DFT results

- rhombohedral TiNb$_3$Ru$_8$Al$_4$ [R$\bar{3}$m], +1.2% biaxial strain parallel to (0001): PET-OMat-S (machine-learned potential) volume 14.9 Å³/atom